Simulation summary

| compound | case | functional | result |
|---|---|---|---|
| gaseous SbCl3(PMe3)⁻ | doublet, anion of: trichloro(trimethylphosphine)antimony | ωB97X-D3(BJ) | highest Hirshfeld spin population on one Cl atom 0.14; Hirshfeld spin population on the trimethylphosphine ligand 0.06 |
| gaseous SiCl3(hfac)⁺ | doublet, cation of: trichloro(hexafluoroacetylacetonato)silane | ωB97X-D3(BJ) | highest Hirshfeld spin population on one Cl atom 0.61; Hirshfeld spin population on the hexafluoroacetylacetonato ligand 0.00 |
| gaseous ZrCl3(hfac)⁺ | doublet, cation of: trichloro(hexafluoroacetylacetonato)zirconium | ωB97X-D3(BJ) | highest Hirshfeld spin population on one Cl atom 0.50; Hirshfeld spin population on the hexafluoroacetylacetonato ligand 0.00 |
| gaseous TiCl3(hfac)⁻ | doublet, anion of: trichloro(hexafluoroacetylacetonato)titanium | ωB97X-D3(BJ) | highest Hirshfeld spin population on one Cl atom 0.04; Hirshfeld spin population on the hexafluoroacetylacetonato ligand 0.04 |